First-principles data

With HSE06, we obtain for MnSnSe4 in C2/m (remark: doubtful: it includes the strain energy of another functional's geometry) a ΔHf of -0.41 eV atom⁻¹.

With LDA, we obtain for Ti substituting for Sc (4-fold site) in Sc2I3 in C2/m (25% Ti) a net spin magnetization integrated over the cell of 1 μB and a largest on-site spin moment of 0.698 μB.

With HSE06, we obtain for a carbon-for-germanium substitution (C_Ge) in SnGeSi6 in No. 38 (1 out of 4) an energy of substitution of 2.06 eV.

Calculations on an indium-for-iron substitution (In_Fe) in FeZrBr6 in No. 12 (1 out of 4) with rVV10 (remark: doubtful: the moment doesn't fit the electron count, so bands are partly filled on this k-mesh) yield a net spin magnetization integrated over the cell of 3.273 μB and a largest on-site spin moment of 3.414 μB.

With PET-MAD-S 1.6 (machine-learned potential), we obtain for CsRb3F8 in No. 71 a ΔHf of -1.85 eV atom⁻¹.

With r²SCAN+D3(BJ), we obtain for an indium-for-zirconium substitution (In_Zr) in ZrS3 in No. 11 (1 out of 8) a net spin magnetization integrated over the cell of 0.999 μB and a largest on-site spin moment of 0.159 μB.

With optB86b-vdW, we obtain for ZrRhCuSi2 in No. 119 an electronic DOS in a window of about ±0.4 eV centered on the Fermi energy of 0.490 states/eV per atom.

Calculations on a neutral scandium-site vacancy (V_Sc) in ScPd5Si in No. 123 (relative to the pure elements, supercell of 28 atoms) with HSE06 (remark: doubtful: it includes the strain energy of another functional's geometry) yield a formation energy E_f of 5.36 eV.